HSE06-D3(BJ)//r²SCAN+rVV10 gives the etch step (*NH)Si(CH3)3 + HF(g) + H2O(g) → *NH2 + H2O(g) + SiF(CH3)3(g) (HF breaking the last Si-N back bond, with H2O as the proton's relay) on α-cristobalite SiO2(101) with 4.9 single silanols per nm² (1.63 nm² cell) a calculated gap of the thin slab with its surface states (before the step) of 6.24 eV, a highest occupied level of the slab (before the step, relative to vacuum) of -7.46 eV, a lowest unoccupied level of the slab (before the step, relative to vacuum) of -1.22 eV, a calculated gap of the thin slab with its surface states (after the step, with any gaseous product gone) of 6.37 eV, a highest occupied level of the slab (after the step, with any gaseous product gone, relative to vacuum) of -7.60 eV and a lowest unoccupied level of the slab (after the step, with any gaseous product gone, relative to vacuum) of -1.23 eV.